Li₄Zn₂SiGeO₈ (space group Pm, #6) by vdW-DF → enthalpy of formation -2.30 eV per atom